W3MoTe2Se2S4 (space group P3m1) by r2SCAN+rVV10 => ΔE_f -0.59 eV atom⁻¹
C9H13ClN2O5 (space group P-1) by r2SCAN+rVV10 => ΔE_f -0.21 eV atom⁻¹
Sr4PSe2Br (space group P2/m) by r2SCAN+rVV10 => ΔE_f -2.08 eV atom⁻¹
Yb5Sn3 (space group I4/mcm) by DFT-r2SCAN => ΔE_f -0.74 eV atom⁻¹
BaBiRuO6 (space group P312) by DFT-r2SCAN => ΔE_f -1.57 eV atom⁻¹
Fe2NiIr (space group Pmmm) by DFT-r2SCAN => ΔE_f -0.09 eV atom⁻¹
LaAg3Cl6 (space group R-3) by r2SCAN+rVV10 => ΔE_f -1.47 eV atom⁻¹
Bi2MgHfO6 (space group P21/c) by DFT-r2SCAN => ΔE_f -2.33 eV atom⁻¹